{"formula": "amorphous gallium-zinc oxide (2:1 Ga:Zn)", "case": "Ga atom (with a share of the trapped electrons; neighbours O at 1.87, 1.95 and 2.01 Å; nearest metal Zn at 2.49 Å; 1.68 Å from the defect) at an O vacancy (charge 0; the missing O was bonded to 2 Ga and 1 Zn; nearest metals Zn at 1.6 Å, Ga at 1.7 Å, Ga at 2.4 Å, Ga at 3.1 Å and Ga at 3.2 Å)", "xc": "HSE06 on r²SCAN geometries", "remark": "such values missed their lab check; a learned potential made the glass", "nuclear quadrupole coupling constant C_Q of ⁷¹Ga [MHz]": -32.6, "quadrupole asymmetry parameter η": 0.53}
{"formula": "amorphous indium-gallium oxide (1:2 In:Ga)", "case": "Ga atom (bonded to 4 O; 3.97 Å from the defect) at interstitial H (charge -1; as a hydroxyl; nearest metals Ga at 2.3 Å, Ga at 2.5 Å, In at 2.5 Å, Ga at 2.9 Å and In at 3.0 Å)", "xc": "r2SCAN", "remark": "such values missed their lab check; a learned potential made the glass; metals trap two of the electrons, and in HSE06 such forms are almost never as stable as charge +1; includes a lasting rearrangement of the glass", "nuclear quadrupole coupling constant C_Q of ⁷¹Ga [MHz]": 14.4, "quadrupole asymmetry parameter η": 0.71}
{"formula": "amorphous indium-gallium oxide (1:5 In:Ga)", "case": "Ga atom (bonded to 5 O at 1.84 to 2.10 Å), defect-free, quenched sample 6", "xc": "r2SCAN", "remark": "such values missed their lab check; a learned potential made the glass", "nuclear quadrupole coupling constant C_Q of ⁷¹Ga [MHz]": -14.4, "quadrupole asymmetry parameter η": 0.74}
{"formula": "amorphous Ga₂O₃", "case": "Ga atom (bonded to 5 O at 1.82 to 2.15 Å), defect-free, quenched sample 6", "xc": "r2SCAN", "remark": "such values missed their lab check; a learned potential made the glass", "nuclear quadrupole coupling constant C_Q of ⁷¹Ga [MHz]": -21.5, "quadrupole asymmetry parameter η": 0.68}
{"formula": "amorphous In-Ga oxide (In:Ga = 1:1)", "case": "Ga atom (bonded to 4 O; to 5 O without the defect; 2.86 Å from the defect) at an O vacancy holding two H (charge +2; as one H on metal and a hydroxyl; the missing O was bonded to 3 Ga; nearest metals Ga at 1.9 Å, Ga at 2.0 Å, Ga at 2.4 Å, In at 3.3 Å and Ga at 3.3 Å)", "xc": "r2SCAN", "remark": "such values missed their lab check; a learned potential made the glass", "nuclear quadrupole coupling constant C_Q of ⁷¹Ga [MHz]": -23.7, "quadrupole asymmetry parameter η": 0.72}
{"formula": "amorphous gallium-zinc oxide (5:1 Ga:Zn)", "case": "Ga atom (bonded to 4 O; to 5 O without the defect; 3.84 Å from the defect) at an O vacancy (charge +2; the missing O was bonded to 3 Ga; nearest metals Ga at 2.0 Å, Ga at 2.2 Å, Ga at 2.2 Å, Ga at 3.1 Å and Ga at 3.6 Å)", "xc": "r2SCAN", "remark": "such values missed their lab check; a learned potential made the glass", "nuclear quadrupole coupling constant C_Q of ⁷¹Ga [MHz]": 33.5, "quadrupole asymmetry parameter η": 0.52}
{"formula": "amorphous gallium-zinc oxide (1:1 Ga:Zn)", "case": "Ga atom (bonded to 4 O at 1.81 to 1.90 Å), defect-free, quenched sample 7", "xc": "HSE06 on r²SCAN geometries", "remark": "such values missed their lab check; a learned potential made the glass", "nuclear quadrupole coupling constant C_Q of ⁷¹Ga [MHz]": 22.8}
{"formula": "In-Ga-Zn oxide (amorphous, 3:2:1 metal atomic ratio)", "case": "Ga atom (bonded to 4 O at 1.79 to 1.93 Å), defect-free, quenched sample 6", "xc": "r2SCAN", "remark": "such values missed their lab check; a learned potential made the glass", "nuclear quadrupole coupling constant C_Q of ⁷¹Ga [MHz]": 20.8, "quadrupole asymmetry parameter η": 0.54}